Computed values

The (110) facet of Sc4AgCu in P4/mmm, no. 123 (slab thickness = 9.1 Å) was studied in r2SCAN meta-GGA, where its work function equals 3.29 eV.